Relaxed structures from a DFT study of these cases:
- a 2-atom Ag cluster on hydroxylated monoclinic HfO2(-111), with 2.3 terminal OH and 2.3 bridging OH per nm²
- a single Ag adatom on hydroxylated monoclinic HfO2(-111), with 2.3 terminal OH and 2.3 bridging OH per nm²
- a 3-atom Ag cluster on hydroxylated monoclinic HfO2(-111), with 2.3 terminal OH and 2.3 bridging OH per nm²
- a 4-atom Ag cluster on hydroxylated monoclinic HfO2(-111), with 2.3 terminal OH and 2.3 bridging OH per nm²
- a 5-atom Ag cluster on hydroxylated monoclinic HfO2(-111), with 2.3 terminal OH and 2.3 bridging OH per nm²
- a 6-atom Ag cluster on hydroxylated monoclinic HfO2(-111), with 2.3 terminal OH and 2.3 bridging OH per nm²

They can include metastable forms and reference structures, such as a clean host or a free molecule. Learned potentials proposed many of the starting structures, and made any amorphous part.

A slab (Ag5H12Hf36O78, net moment 1 μB), relaxed in r2SCAN+rVV10 with the first 45 atoms held:
131
Lattice="11.8704 0 0 -4.9449 11.0328 0 0 0 29.8" pbc="T T F"
H 5.752 0.768 2.002
H 0.146 4.445 2.002
H 6.412 8.123 2.002
O 6.536 0.736 2.554
O 0.931 4.414 2.554
O 7.197 8.091 2.554
H 7.313 2.318 2.788
H 1.708 5.995 2.788
H -3.897 9.673 2.788
O 7.826 3.063 3.194
O 2.221 6.74 3.194
O -3.384 10.418 3.194
O 10.59 0.437 3.717
O 4.985 4.115 3.717
O -0.62 7.792 3.717
O 4.18 0.523 3.891
O -1.425 4.201 3.891
O 4.84 7.878 3.891
O 1.743 1.993 4.308
Hf 9.5 2.306 4.263
O 8.008 5.67 4.308
Hf 3.895 5.984 4.263
O 2.403 9.348 4.308
Hf -1.71 9.662 4.263
Hf 6.26 0.164 4.484
O 8.253 0.694 4.527
Hf 3.756 2.563 4.467
Hf 0.655 3.842 4.484
O 2.648 4.372 4.527
Hf -1.849 6.241 4.467
Hf 6.92 7.519 4.484
O -2.957 8.05 4.527
Hf 4.416 9.918 4.467
Hf 0.508 0.409 4.787
Hf 6.773 4.087 4.787
Hf 1.168 7.764 4.787
O 5.818 2.115 5.187
O 0.212 5.793 5.187
O 6.478 9.47 5.187
O -0.556 2.245 5.378
O 5.71 5.923 5.378
O 0.105 9.6 5.378
O 8.502 3.201 5.728
O 2.897 6.879 5.728
O -2.708 10.556 5.728
O 3.697 2.76 6.433
O -1.905 6.452 6.439
O 4.364 10.124 6.433
O 6.61 0.149 6.785
O 1.004 3.831 6.788
O 7.279 7.505 6.799
O 0.206 0.297 6.939
O 6.468 3.974 6.938
O 0.865 7.653 6.946
Hf 5.493 1.976 7.294
Hf -0.125 5.663 7.305
Hf 6.157 9.336 7.299
Hf -0.274 2.279 7.542
Hf 5.998 5.955 7.545
O 4.225 0.414 7.624
O -1.385 4.088 7.615
O 4.889 7.769 7.615
Hf 0.391 9.634 7.567
O 9.622 1.683 7.673
O 4.014 5.359 7.665
Hf 2.911 7.178 7.743
O -1.581 9.035 7.695
Hf 8.508 3.492 7.753
Hf -2.692 10.848 7.753
Hf 8.359 0.118 7.981
Hf 2.755 3.793 7.972
Hf -2.841 7.464 8.01
O 1.762 1.796 8.348
O 2.442 9.156 8.34
O 8.03 5.467 8.354
O 7.228 1.946 8.507
O 1.63 5.633 8.512
O -3.961 9.313 8.514
O 4.549 3.01 8.842
O 5.208 10.37 8.841
O -1.068 6.648 8.874
O -0.282 2.546 9.578
O 5.966 6.186 9.576
O 0.4 9.902 9.593
O 8.791 3.507 9.917
O 3.211 7.204 9.903
O -2.404 10.92 9.95
O 2.417 3.667 10.067
O -3.206 7.313 10.104
O 3.09 11.016 10.084
Hf 1.452 1.692 10.495
Hf 7.724 5.353 10.508
Hf 2.132 9.038 10.489
Hf 1.988 5.615 10.748
O 6.25 8.743 10.689
O 5.575 1.403 10.77
Hf 7.581 1.919 10.815
Hf 4.497 3.244 10.8
O 0.004 5.054 10.796
Hf -3.626 9.286 10.806
Hf 5.15 10.566 10.806
Hf -1.132 6.869 10.871
O 0.232 0.098 10.993
Hf -1.28 3.46 11.046
O 6.503 3.768 11.016
Hf 5.011 7.159 11.032
O 0.914 7.442 10.957
Hf -0.615 10.857 11.078
O -1.54 8.895 11.285
O 9.66 1.569 11.413
O 4.028 5.254 11.411
O 3.235 1.752 11.59
O -2.365 5.291 11.566
O 3.933 9.013 11.567
O 0.409 2.693 12.118
O 6.668 6.389 12.095
O 1.122 10.031 12.095
H 0.927 3.424 12.52
H 7.186 7.137 12.501
H 1.607 10.778 12.534
O 7.308 1.321 12.737
O 7.911 8.681 12.702
O 1.734 5.087 12.774
H 2.572 5.053 13.247
H 8.088 1.295 13.297
H -3.293 8.748 13.4
Ag 3.086 0.482 13.706
Ag 0.15 6.447 13.687
Ag -0.739 9.029 13.669
Ag -1.753 7.218 15.361
Ag -2.35 9.821 15.727

A slab (Ag5H12Hf36O78, net moment 1 μB), relaxed in PBEsol with the first 45 atoms held:
131
Lattice="11.8704 0 0 -4.9449 11.0328 0 0 0 29.8" pbc="T T F"
H 5.752 0.768 2.002
H 0.146 4.445 2.002
H 6.412 8.123 2.002
O 6.536 0.736 2.554
O 0.931 4.414 2.554
O 7.197 8.091 2.554
H 7.313 2.318 2.788
H 1.708 5.995 2.788
H -3.897 9.673 2.788
O 7.826 3.063 3.194
O 2.221 6.74 3.194
O -3.384 10.418 3.194
O 10.59 0.437 3.717
O 4.985 4.115 3.717
O -0.62 7.792 3.717
O 4.18 0.523 3.891
O -1.425 4.201 3.891
O 4.84 7.878 3.891
O 1.743 1.993 4.308
Hf 9.5 2.306 4.263
O 8.008 5.67 4.308
Hf 3.895 5.984 4.263
O 2.403 9.348 4.308
Hf -1.71 9.662 4.263
Hf 6.26 0.164 4.484
O 8.253 0.694 4.527
Hf 3.756 2.563 4.467
Hf 0.655 3.842 4.484
O 2.648 4.372 4.527
Hf -1.849 6.241 4.467
Hf 6.92 7.519 4.484
O -2.957 8.05 4.527
Hf 4.416 9.918 4.467
Hf 0.508 0.409 4.787
Hf 6.773 4.087 4.787
Hf 1.168 7.764 4.787
O 5.818 2.115 5.187
O 0.212 5.793 5.187
O 6.478 9.47 5.187
O -0.556 2.245 5.378
O 5.71 5.923 5.378
O 0.105 9.6 5.378
O 8.502 3.201 5.728
O 2.897 6.879 5.728
O -2.708 10.556 5.728
O 3.71 2.792 6.429
O -1.905 6.466 6.437
O 4.368 10.135 6.43
O 6.62 0.15 6.783
O 1.006 3.842 6.795
O 7.288 7.511 6.796
O 0.208 0.303 6.945
O 6.477 3.981 6.94
O 0.869 7.659 6.938
Hf 5.491 1.975 7.285
Hf -0.127 5.663 7.299
Hf 6.164 9.326 7.282
Hf 6.005 5.971 7.541
Hf 0.393 9.642 7.547
O 4.216 0.418 7.568
Hf -0.267 2.294 7.571
O -1.393 4.09 7.585
O 4.881 7.768 7.56
O 9.631 1.671 7.705
O 4.035 5.367 7.708
Hf 2.907 7.18 7.748
O -1.581 9.048 7.705
Hf -2.705 10.86 7.745
Hf 8.513 3.488 7.755
Hf 8.361 0.11 7.982
Hf 2.757 3.809 7.98
Hf -2.833 7.484 8.024
O 1.777 1.816 8.33
O 8.023 5.473 8.36
O 2.426 9.148 8.351
O 7.231 1.942 8.508
O 1.634 5.642 8.514
O -3.976 9.316 8.523
O 4.544 2.981 8.841
O 5.189 10.277 8.848
O -1.067 6.654 8.859
O -0.262 2.596 9.591
O 6.014 6.342 9.576
O 0.42 9.994 9.56
O 8.811 3.498 9.915
O 3.236 7.214 9.917
O -2.385 10.917 9.899
O 2.448 3.691 10.076
O -3.189 7.369 10.123
O 3.089 11.021 10.075
Hf 1.479 1.707 10.472
Hf 7.743 5.36 10.477
Hf 2.131 9.058 10.5
O 5.623 1.427 10.811
Hf 7.617 1.935 10.77
Hf 4.494 3.222 10.798
O 0.028 5.069 10.819
Hf 2.003 5.634 10.775
Hf -3.57 9.357 10.801
Hf 5.163 10.569 10.793
O 0.222 0.138 10.852
O 6.503 3.776 10.948
Hf -1.106 6.886 10.865
O 0.927 7.467 10.946
O 6.328 8.787 11.008
Hf -0.588 10.862 11.046
Hf -1.266 3.484 11.131
Hf 5.015 7.165 11.066
O -1.476 8.935 11.261
O 9.673 1.523 11.381
O -2.35 5.315 11.442
O 4.038 5.273 11.44
O 3.283 1.69 11.543
O 3.921 9.025 11.556
O 0.515 2.682 12.085
O 6.667 6.32 12.09
O 1.083 10.083 12.098
H 1.006 3.433 12.519
H 1.606 10.847 12.501
O 7.374 1.308 12.767
O 1.7 5.137 12.797
O -3.318 9.71 12.812
H 6.817 5.873 12.961
H 8.26 1.104 13.128
H 2.525 5.133 13.314
H -4.025 10.081 13.365
Ag -1.933 8.033 13.589
Ag -0.253 5.97 13.72
Ag 7.707 3.457 13.763
Ag -1.476 3.422 14.083
Ag 8.991 5.685 14.324

A slab (Ag5H12Hf36O78, net moment 1 μB), relaxed in rev-vdW-DF2 with the first 45 atoms held:
131
Lattice="11.8704 0 0 -4.9449 11.0328 0 0 0 29.8" pbc="T T F"
H 5.752 0.768 2.002
H 0.146 4.445 2.002
H 6.412 8.123 2.002
O 6.536 0.736 2.554
O 0.931 4.414 2.554
O 7.197 8.091 2.554
H 7.313 2.318 2.788
H 1.708 5.995 2.788
H -3.897 9.673 2.788
O 7.826 3.063 3.194
O 2.221 6.74 3.194
O -3.384 10.418 3.194
O 10.59 0.437 3.717
O 4.985 4.115 3.717
O -0.62 7.792 3.717
O 4.18 0.523 3.891
O -1.425 4.201 3.891
O 4.84 7.878 3.891
O 1.743 1.993 4.308
Hf 9.5 2.306 4.263
O 8.008 5.67 4.308
Hf 3.895 5.984 4.263
O 2.403 9.348 4.308
Hf -1.71 9.662 4.263
Hf 6.26 0.164 4.484
O 8.253 0.694 4.527
Hf 3.756 2.563 4.467
Hf 0.655 3.842 4.484
O 2.648 4.372 4.527
Hf -1.849 6.241 4.467
Hf 6.92 7.519 4.484
O -2.957 8.05 4.527
Hf 4.416 9.918 4.467
Hf 0.508 0.409 4.787
Hf 6.773 4.087 4.787
Hf 1.168 7.764 4.787
O 5.818 2.115 5.187
O 0.212 5.793 5.187
O 6.478 9.47 5.187
O -0.556 2.245 5.378
O 5.71 5.923 5.378
O 0.105 9.6 5.378
O 8.502 3.201 5.728
O 2.897 6.879 5.728
O -2.708 10.556 5.728
O 3.704 2.788 6.444
O 4.363 10.132 6.446
O -1.91 6.461 6.452
O 6.622 0.147 6.801
O 1.01 3.839 6.808
O 7.292 7.509 6.813
O 0.203 0.296 6.966
O 6.472 3.975 6.958
O 0.863 7.653 6.958
Hf 5.492 1.978 7.307
Hf -0.124 5.663 7.319
Hf 6.161 9.328 7.305
O 4.215 0.415 7.595
Hf -0.268 2.289 7.596
O -1.395 4.085 7.61
Hf 6.002 5.965 7.566
O 4.877 7.764 7.585
Hf 0.391 9.637 7.578
O 9.631 1.659 7.724
O 4.031 5.358 7.718
O -1.585 9.035 7.719
Hf 8.511 3.479 7.775
Hf 2.902 7.171 7.769
Hf -2.705 10.852 7.764
Hf 8.357 0.097 8.016
Hf 2.754 3.799 8.012
Hf -2.838 7.467 8.053
O 1.779 1.81 8.36
O 8.025 5.463 8.389
O 2.424 9.14 8.385
O 7.226 1.936 8.547
O 1.626 5.633 8.554
O -3.982 9.308 8.567
O 4.549 2.979 8.884
O -1.069 6.636 8.904
O 5.185 10.259 8.895
O -0.267 2.59 9.63
O 6.005 6.322 9.616
O 0.406 9.973 9.608
O -2.374 10.911 9.932
O 8.816 3.49 9.956
O 3.237 7.2 9.956
O 2.445 3.68 10.128
O 3.084 11.009 10.128
O -3.201 7.346 10.171
Hf 1.483 1.698 10.517
Hf 7.745 5.35 10.526
Hf 2.126 9.04 10.552
O 5.615 1.401 10.847
Hf 7.609 1.92 10.84
Hf 2.002 5.62 10.85
Hf -3.573 9.35 10.846
O 0.213 0.133 10.874
Hf 4.497 3.208 10.857
O 0.026 5.047 10.888
Hf -1.113 6.866 10.917
Hf 5.155 10.556 10.854
O 6.507 3.765 11.025
O 0.919 7.452 11.003
Hf 5.013 7.149 11.127
O 6.33 8.772 11.07
Hf -0.602 10.841 11.119
Hf -1.27 3.467 11.188
O -1.486 8.899 11.313
O 9.671 1.516 11.454
O -2.363 5.297 11.542
O 4.049 5.256 11.507
O 3.276 1.679 11.624
O 3.909 9.006 11.633
O 0.507 2.64 12.159
O 6.672 6.307 12.163
O 1.067 10.046 12.177
H 1.001 3.352 12.632
H 1.589 10.789 12.603
O 7.357 1.311 12.838
O -3.271 9.841 12.841
O 1.718 5.184 12.889
H 6.739 5.802 13.006
H 8.228 1.13 13.238
H -3.94 10.329 13.349
H 2.533 5.185 13.421
Ag -1.969 8.076 13.735
Ag -0.266 5.999 13.876
Ag 7.604 3.483 14.044
Ag 10.334 3.385 14.203
Ag 8.975 5.712 14.591

A slab (Ag5H12Hf36O78, net moment 1 μB), relaxed in PBEsol with the first 45 atoms held:
131
Lattice="11.8704 0 0 -4.9449 11.0328 0 0 0 29.8" pbc="T T F"
H 5.752 0.768 2.002
H 0.146 4.445 2.002
H 6.412 8.123 2.002
O 6.536 0.736 2.554
O 0.931 4.414 2.554
O 7.197 8.091 2.554
H 7.313 2.318 2.788
H 1.708 5.995 2.788
H -3.897 9.673 2.788
O 7.826 3.063 3.194
O 2.221 6.74 3.194
O -3.384 10.418 3.194
O 10.59 0.437 3.717
O 4.985 4.115 3.717
O -0.62 7.792 3.717
O 4.18 0.523 3.891
O -1.425 4.201 3.891
O 4.84 7.878 3.891
O 1.743 1.993 4.308
Hf 9.5 2.306 4.263
O 8.008 5.67 4.308
Hf 3.895 5.984 4.263
O 2.403 9.348 4.308
Hf -1.71 9.662 4.263
Hf 6.26 0.164 4.484
O 8.253 0.694 4.527
Hf 3.756 2.563 4.467
Hf 0.655 3.842 4.484
O 2.648 4.372 4.527
Hf -1.849 6.241 4.467
Hf 6.92 7.519 4.484
O -2.957 8.05 4.527
Hf 4.416 9.918 4.467
Hf 0.508 0.409 4.787
Hf 6.773 4.087 4.787
Hf 1.168 7.764 4.787
O 5.818 2.115 5.187
O 0.212 5.793 5.187
O 6.478 9.47 5.187
O -0.556 2.245 5.378
O 5.71 5.923 5.378
O 0.105 9.6 5.378
O 8.502 3.201 5.728
O 2.897 6.879 5.728
O -2.708 10.556 5.728
O 3.707 2.778 6.428
O -1.899 6.466 6.431
O 4.362 10.143 6.438
O 6.628 0.153 6.793
O 1.012 3.831 6.783
O 7.271 7.518 6.798
O 0.208 0.301 6.937
O 6.473 3.982 6.944
O 0.869 7.655 6.941
Hf 5.505 1.969 7.278
Hf -0.115 5.651 7.285
Hf 6.137 9.341 7.301
Hf -0.268 2.285 7.541
Hf 0.4 9.646 7.538
O 4.22 0.411 7.561
O -1.391 4.096 7.571
Hf 5.997 5.971 7.573
O 4.871 7.767 7.586
O 9.63 1.693 7.706
O 4.024 5.35 7.702
O -1.572 9.04 7.709
Hf -2.697 10.855 7.747
Hf 8.502 3.505 7.751
Hf 2.906 7.166 7.754
Hf 8.377 0.129 8.023
Hf 2.756 3.789 7.979
Hf -2.85 7.481 7.983
O 1.766 1.791 8.344
O 8.03 5.492 8.347
O 2.418 9.149 8.356
O 7.232 1.96 8.516
O 1.624 5.619 8.516
O -3.972 9.316 8.518
O 4.536 2.934 8.839
O -1.067 6.646 8.847
O 5.202 10.333 8.864
O -0.239 2.64 9.553
O 5.988 6.275 9.6
O 0.407 10.008 9.57
O 8.813 3.562 9.909
O 3.21 7.178 9.911
O -2.368 10.891 9.913
O 8.025 0.019 10.116
O 2.429 3.661 10.068
O -3.167 7.363 10.082
Hf 1.477 1.704 10.494
Hf 7.725 5.389 10.494
Hf 2.129 9.033 10.474
Hf 7.637 1.986 10.81
Hf 4.506 3.205 10.784
O 0.022 5.106 10.844
Hf 2.019 5.611 10.77
Hf -1.113 6.894 10.803
O 6.293 8.753 10.848
Hf -3.599 9.308 10.763
O 0.27 0.114 10.931
O 6.496 3.805 10.9
O 0.896 7.448 10.939
Hf 5.162 10.58 10.872
O 5.656 1.419 10.958
Hf -1.246 3.503 11.035
Hf 4.984 7.168 11.133
Hf -0.587 10.838 11.058
O 9.718 1.601 11.288
O 4.081 5.187 11.359
O -1.556 8.94 11.422
O 3.914 9.013 11.429
O 3.26 1.671 11.562
O -2.337 5.365 11.551
O 0.413 2.704 12.088
O 6.721 6.378 12.114
O 1.063 9.994 12.08
H 0.944 3.464 12.495
H 7.232 7.109 12.552
O 1.823 4.856 12.753
O -3.824 8.824 12.805
O 7.739 2.068 12.864
H 2.71 4.55 13.027
H 1.153 9.55 12.967
H -2.965 8.791 13.261
H 6.941 2.235 13.39
Ag 2.425 6.898 13.624
Ag 9.225 0.564 13.654
Ag 6.315 9.954 13.661
Ag 3.887 9.002 14.11
Ag 1.441 8.838 15.165

A slab (Ag5H12Hf36O78, net moment 1 μB), relaxed in rev-vdW-DF2 with the first 45 atoms held:
131
Lattice="11.8704 0 0 -4.9449 11.0328 0 0 0 29.8" pbc="T T F"
H 5.752 0.768 2.002
H 0.146 4.445 2.002
H 6.412 8.123 2.002
O 6.536 0.736 2.554
O 0.931 4.414 2.554
O 7.197 8.091 2.554
H 7.313 2.318 2.788
H 1.708 5.995 2.788
H -3.897 9.673 2.788
O 7.826 3.063 3.194
O 2.221 6.74 3.194
O -3.384 10.418 3.194
O 10.59 0.437 3.717
O 4.985 4.115 3.717
O -0.62 7.792 3.717
O 4.18 0.523 3.891
O -1.425 4.201 3.891
O 4.84 7.878 3.891
O 1.743 1.993 4.308
Hf 9.5 2.306 4.263
O 8.008 5.67 4.308
Hf 3.895 5.984 4.263
O 2.403 9.348 4.308
Hf -1.71 9.662 4.263
Hf 6.26 0.164 4.484
O 8.253 0.694 4.527
Hf 3.756 2.563 4.467
Hf 0.655 3.842 4.484
O 2.648 4.372 4.527
Hf -1.849 6.241 4.467
Hf 6.92 7.519 4.484
O -2.957 8.05 4.527
Hf 4.416 9.918 4.467
Hf 0.508 0.409 4.787
Hf 6.773 4.087 4.787
Hf 1.168 7.764 4.787
O 5.818 2.115 5.187
O 0.212 5.793 5.187
O 6.478 9.47 5.187
O -0.556 2.245 5.378
O 5.71 5.923 5.378
O 0.105 9.6 5.378
O 8.502 3.201 5.728
O 2.897 6.879 5.728
O -2.708 10.556 5.728
O 3.7 2.773 6.443
O -1.904 6.462 6.447
O 4.357 10.139 6.453
O 6.631 0.151 6.81
O 1.015 3.828 6.799
O 7.276 7.514 6.812
O 0.203 0.295 6.956
O 6.469 3.977 6.963
O 0.865 7.65 6.959
Hf 5.503 1.971 7.3
Hf -0.115 5.654 7.308
Hf 6.139 9.341 7.323
O 4.219 0.408 7.591
Hf -0.27 2.28 7.57
O -1.392 4.093 7.601
Hf 5.996 5.967 7.599
O 4.87 7.764 7.612
Hf 0.398 9.64 7.565
O 9.627 1.681 7.721
O 4.022 5.34 7.718
O -1.576 9.03 7.717
Hf 8.501 3.498 7.769
Hf 2.904 7.158 7.774
Hf -2.701 10.845 7.767
Hf 2.752 3.776 8.01
Hf -2.853 7.47 8.017
Hf 8.373 0.114 8.053
O 1.766 1.783 8.377
O 8.033 5.486 8.379
O 2.421 9.142 8.386
O 7.228 1.953 8.555
O 1.619 5.613 8.554
O -3.978 9.307 8.556
O 4.534 2.925 8.88
O -1.059 6.647 8.892
O 5.202 10.318 8.912
O -0.251 2.618 9.599
O 5.986 6.27 9.64
O 0.396 9.98 9.612
O 8.818 3.557 9.945
O 3.213 7.17 9.951
O -2.367 10.879 9.953
O 2.422 3.647 10.118
O -3.17 7.351 10.135
O 8.013 -0.001 10.164
Hf 1.472 1.686 10.545
Hf 7.729 5.379 10.543
Hf 2.133 9.024 10.525
Hf 4.498 3.194 10.838
Hf 2.015 5.595 10.837
Hf -3.599 9.294 10.838
Hf 7.63 1.979 10.86
O 6.485 3.8 10.93
O 0.017 5.08 10.877
Hf -1.11 6.881 10.864
O 6.293 8.733 10.919
Hf 5.154 10.562 10.929
O 0.263 0.1 10.988
O 5.651 1.402 10.994
O 0.904 7.434 11.026
Hf -1.257 3.483 11.1
Hf -0.591 10.823 11.118
Hf 4.979 7.152 11.191
O 9.706 1.573 11.339
O 4.076 5.178 11.424
O -1.546 8.922 11.486
O 3.904 8.996 11.525
O 3.249 1.654 11.639
O -2.343 5.352 11.631
O 1.078 9.995 12.149
O 0.394 2.664 12.166
O 6.709 6.335 12.192
H 0.917 3.407 12.595
H 7.218 7.024 12.679
O 1.807 4.857 12.827
O 7.749 2.174 12.914
O -3.801 8.878 12.896
H 1.128 9.534 13.023
H 2.67 4.532 13.143
H 6.987 2.459 13.444
H -2.951 8.85 13.369
Ag 9.212 0.631 13.814
Ag 2.427 6.912 13.788
Ag 6.326 10.02 13.804
Ag 3.879 9.042 14.326
Ag 1.343 8.853 15.32

A slab (Ag6H12Hf36O78), relaxed in r2SCAN+rVV10 with the first 45 atoms held:
132
Lattice="11.8704 0 0 -4.9449 11.0328 0 0 0 29.8" pbc="T T F"
H 5.752 0.768 2.002
H 0.146 4.445 2.002
H 6.412 8.123 2.002
O 6.536 0.736 2.554
O 0.931 4.414 2.554
O 7.197 8.091 2.554
H 7.313 2.318 2.788
H 1.708 5.995 2.788
H -3.897 9.673 2.788
O 7.826 3.063 3.194
O 2.221 6.74 3.194
O -3.384 10.418 3.194
O 10.59 0.437 3.717
O 4.985 4.115 3.717
O -0.62 7.792 3.717
O 4.18 0.523 3.891
O -1.425 4.201 3.891
O 4.84 7.878 3.891
O 1.743 1.993 4.308
Hf 9.5 2.306 4.263
O 8.008 5.67 4.308
Hf 3.895 5.984 4.263
O 2.403 9.348 4.308
Hf -1.71 9.662 4.263
Hf 6.26 0.164 4.484
O 8.253 0.694 4.527
Hf 3.756 2.563 4.467
Hf 0.655 3.842 4.484
O 2.648 4.372 4.527
Hf -1.849 6.241 4.467
Hf 6.92 7.519 4.484
O -2.957 8.05 4.527
Hf 4.416 9.918 4.467
Hf 0.508 0.409 4.787
Hf 6.773 4.087 4.787
Hf 1.168 7.764 4.787
O 5.818 2.115 5.187
O 0.212 5.793 5.187
O 6.478 9.47 5.187
O -0.556 2.245 5.378
O 5.71 5.923 5.378
O 0.105 9.6 5.378
O 8.502 3.201 5.728
O 2.897 6.879 5.728
O -2.708 10.556 5.728
O 3.706 2.78 6.438
O -1.899 6.447 6.432
O 4.361 10.131 6.437
O 6.614 0.157 6.799
O 1.014 3.827 6.795
O 7.268 7.513 6.789
O 0.205 0.295 6.942
O 0.867 7.649 6.942
O 6.471 3.977 6.95
Hf 5.483 1.991 7.316
Hf -0.104 5.655 7.296
Hf 6.142 9.34 7.303
Hf -0.269 2.282 7.539
Hf 0.389 9.637 7.534
O 4.221 0.41 7.602
O -1.379 4.094 7.609
Hf 5.993 5.966 7.575
O 4.88 7.771 7.611
O 9.623 1.684 7.682
Hf 8.511 3.5 7.74
O 4.026 5.356 7.698
O -1.592 9.032 7.664
Hf -2.696 10.842 7.741
Hf 2.913 7.167 7.756
Hf 8.366 0.115 7.998
Hf 2.777 3.783 8.011
Hf -2.852 7.468 7.974
O 1.773 1.787 8.339
O 8.039 5.484 8.333
O 2.42 9.152 8.343
O 7.24 1.959 8.523
O 1.641 5.62 8.516
O -3.983 9.3 8.524
O -1.058 6.68 8.845
O 4.534 2.967 8.887
O 5.201 10.341 8.87
O -0.262 2.559 9.566
O 6.004 6.259 9.602
O 0.363 9.893 9.567
O 8.804 3.553 9.898
O 3.188 7.216 9.931
O -2.406 10.862 9.891
O 2.406 3.629 10.112
O -3.169 7.346 10.082
O 3.06 11.029 10.095
Hf 1.484 1.68 10.459
Hf 7.726 5.37 10.477
Hf 2.106 9.032 10.473
O -0.01 5.071 10.722
O 5.597 1.379 10.801
Hf 7.585 1.947 10.777
Hf 1.988 5.603 10.799
Hf -1.11 6.892 10.806
Hf -3.616 9.281 10.774
Hf 4.481 3.203 10.917
O 6.264 8.765 10.854
Hf 5.143 10.592 10.857
O 0.262 0.108 10.973
Hf -1.278 3.507 10.997
O 6.517 3.765 10.956
O 0.893 7.445 11.01
Hf -0.614 10.819 11.037
Hf 4.968 7.188 11.127
O 9.659 1.609 11.317
O 4.065 5.239 11.272
O -1.57 8.931 11.425
O 3.881 9.054 11.488
O 3.218 1.585 11.563
O -2.335 5.351 11.556
O 0.391 2.712 12.142
O 6.75 6.335 12.091
O 1.064 10.043 12.109
H 0.927 3.483 12.509
H 1.592 10.782 12.479
H 7.25 7.037 12.559
O 1.701 4.944 12.703
O 7.451 1.4 12.803
O -3.846 8.732 12.794
H 6.701 1.788 13.294
H 2.461 4.906 13.303
H -3.016 8.719 13.281
Ag -0.401 1.004 13.501
Ag 4.971 5.349 13.749
Ag 8.994 0.063 13.816
Ag 6.097 9.431 13.844
Ag 4.556 2.777 13.92
Ag 3.977 7.786 13.981

A slab (Ag6H12Hf36O78), relaxed in r2SCAN+rVV10 with the first 45 atoms held:
132
Lattice="11.8704 0 0 -4.9449 11.0328 0 0 0 29.8" pbc="T T F"
H 5.752 0.768 2.002
H 0.146 4.445 2.002
H 6.412 8.123 2.002
O 6.536 0.736 2.554
O 0.931 4.414 2.554
O 7.197 8.091 2.554
H 7.313 2.318 2.788
H 1.708 5.995 2.788
H -3.897 9.673 2.788
O 7.826 3.063 3.194
O 2.221 6.74 3.194
O -3.384 10.418 3.194
O 10.59 0.437 3.717
O 4.985 4.115 3.717
O -0.62 7.792 3.717
O 4.18 0.523 3.891
O -1.425 4.201 3.891
O 4.84 7.878 3.891
O 1.743 1.993 4.308
Hf 9.5 2.306 4.263
O 8.008 5.67 4.308
Hf 3.895 5.984 4.263
O 2.403 9.348 4.308
Hf -1.71 9.662 4.263
Hf 6.26 0.164 4.484
O 8.253 0.694 4.527
Hf 3.756 2.563 4.467
Hf 0.655 3.842 4.484
O 2.648 4.372 4.527
Hf -1.849 6.241 4.467
Hf 6.92 7.519 4.484
O -2.957 8.05 4.527
Hf 4.416 9.918 4.467
Hf 0.508 0.409 4.787
Hf 6.773 4.087 4.787
Hf 1.168 7.764 4.787
O 5.818 2.115 5.187
O 0.212 5.793 5.187
O 6.478 9.47 5.187
O -0.556 2.245 5.378
O 5.71 5.923 5.378
O 0.105 9.6 5.378
O 8.502 3.201 5.728
O 2.897 6.879 5.728
O -2.708 10.556 5.728
O 3.704 2.77 6.433
O -1.906 6.455 6.437
O 4.364 10.13 6.437
O 6.624 0.151 6.794
O 1.005 3.834 6.79
O 7.278 7.511 6.799
O 0.205 0.303 6.949
O 6.472 3.972 6.942
O 0.862 7.652 6.94
Hf 5.498 1.973 7.293
Hf -0.126 5.664 7.304
Hf 6.148 9.341 7.313
Hf 5.996 5.961 7.536
Hf 0.394 9.636 7.541
O 4.223 0.419 7.597
Hf -0.271 2.288 7.572
O -1.39 4.092 7.601
O 4.881 7.764 7.598
O 9.63 1.676 7.701
Hf 8.517 3.491 7.748
O 4.018 5.355 7.669
Hf 2.907 7.171 7.744
O -1.584 9.042 7.686
Hf -2.7 10.858 7.745
Hf 8.383 0.095 8.009
Hf 2.756 3.795 7.976
Hf -2.839 7.476 8.005
O 1.771 1.808 8.343
O 8.027 5.475 8.342
O 2.429 9.14 8.345
O 7.24 1.94 8.525
O 1.625 5.627 8.517
O -3.972 9.317 8.519
O 4.556 3.004 8.846
O -1.064 6.661 8.87
O 5.194 10.305 8.884
O -0.253 2.611 9.598
O 5.976 6.225 9.575
O 0.393 9.93 9.559
O 8.783 3.537 9.908
O 3.215 7.182 9.896
O -2.399 10.916 9.903
O 2.438 3.672 10.087
O -3.211 7.356 10.102
O 3.069 10.983 10.108
Hf 1.464 1.696 10.489
Hf 7.719 5.357 10.467
Hf 2.128 9.039 10.492
O 5.601 1.404 10.749
Hf 7.606 1.919 10.754
Hf 4.496 3.208 10.807
Hf 2.005 5.613 10.763
O 6.279 8.737 10.846
Hf -3.61 9.32 10.778
O 0.244 0.111 10.931
O 0.021 5.079 10.86
Hf -1.109 6.914 10.87
Hf 5.148 10.56 10.911
Hf 4.998 7.152 11.046
O 0.922 7.454 10.963
Hf -0.598 10.845 11.022
Hf -1.299 3.513 11.101
O 6.513 3.762 11.059
O 9.667 1.56 11.246
O -1.545 8.954 11.311
O 4.064 5.245 11.415
O -2.368 5.36 11.447
O 3.265 1.681 11.569
O 3.888 8.95 11.565
O 0.456 2.687 12.125
O 6.678 6.346 12.128
O 1.044 10.038 12.095
H 1.556 10.789 12.497
H 0.957 3.404 12.562
H 7.214 7.035 12.557
O 7.339 1.243 12.722
O 1.834 5.185 12.813
O -3.695 8.992 12.829
H 8.143 0.903 13.158
H 2.699 5.121 13.232
H 7.403 9.341 13.31
Ag 8.059 3.346 13.571
Ag 0.266 6.553 13.687
Ag -2.021 7.759 13.724
Ag 10.434 2.208 13.887
Ag 5.342 10.571 13.921
Ag -1.841 4.997 14.075
